Computed values

[PBEsol] Y4AuAl3 [P4/mmm], (110) surface plane, 12.6 Å film: electron work function = 3.58 eV
[vdW-DF2] Ti4GeC2Bi [P-6m2], (11-20) surface plane, 4.7 Å film: electron work function = 4.22 eV
[r²SCAN] PtGe2, (110)-oriented film, about 11 Å thick, with Ir for the outermost Pt: electron work function = 4.79 eV
[r²SCAN] Ca2CuO2Cl2 [I4/mmm], (100) surface plane, 5.7 Å film: electron work function = 4.78 eV
[r²SCAN] BaPdAs, (11-20)-oriented film, about 9 Å thick, with Co for the outermost Pd: electron work function = 3.08 eV
[HSE06] LaAu2GaSn [P4/nmm], (100) surface, 6.8 Å film: electron work function = 3.95 eV
[PBEsol] Nb2CuZn3 [P63/mmc], (10-10) surface plane, 13.0 Å film: electron work function = 3.93 eV
[WC] CaLaS2, (110) film, about 12 Å thick ({100} on the underlying cubic axes): electron work function = 2.02 eV